Task: estimate the DFT (r2SCAN) result for a Ga atom (bonded to 4 O; 3.20 Å from the defect) at an O vacancy holding two H (charge +2; as one H on metal and a hydroxyl; the missing O was bonded to 1 Ga and 3 Zn; nearest metals Ga at 1.8 Å, Zn at 1.9 Å, Zn at 2.5 Å, Ga at 3.2 Å and Zn at 3.2 Å) in amorphous GaZnO_x (Ga/Zn = 1/5) (remark: not checked against measurements; a learned potential made the glass; without the cell's charged background, about 0.2 eV higher per unit of positive charge; with the core hole its sign may differ).
Answer: initial-state Ga 1s binding energy relative to the average for gallium in the defect-free film 0.33 eV and initial-state ΔBE(Ga 1s) vs. the same atom without the defect 0.39 eV

Q: What does HISS give for Al on As's site in zinc-blende AlAs (F-43m) (net spin 3 μB at charge +1 and 2 μB at charge 0) (remark: the carrier changes its orbital on the way; from an extrapolated curve; such barriers missed their lab check, and real ones can be far lower)?
A: The ΔEb for electron capture, q = +1 (classical, from potential energy curves along the configuration coordinate) is 0.68 eV.

Q: What does RPBE + Boltzmann transport give for monoclinic CoGe (remark: the same calculation in r2SCAN missed its lab check)?
A: The intrinsic (phonon) resistivity ρxx along a at 295 K is 57.5 uOhm cm, the intrinsic (phonon) resistivity ρyy along b at 295 K is 7.33 uOhm cm, the intrinsic (phonon) electrical resistivity ρzz at 295 K is 43.1 uOhm cm, the off-diagonal xz component of the phonon-limited resistivity tensor at 295 K is 1.88 uOhm cm and the orientationally averaged phonon-limited resistivity at 295 K is 16.9 uOhm cm.

Task: estimate the r2SCAN+rVV10 result for one Cr atom on free-standing monolayer h-BN with a four-atom hole (one N and its three neighbours) whose 6 rim atoms each carry one H (at the transition state for passing through).
Answer: minimum Cr–H separation 2.21 Å